Calculated properties

Task: estimate the PET-OMAD-S (machine-learned potential) result for ZrW2MoS8 (Pmm2) (remark: doubtful: it includes the strain energy of another functional's geometry).
Answer: formation energy per atom -0.99 eV per atom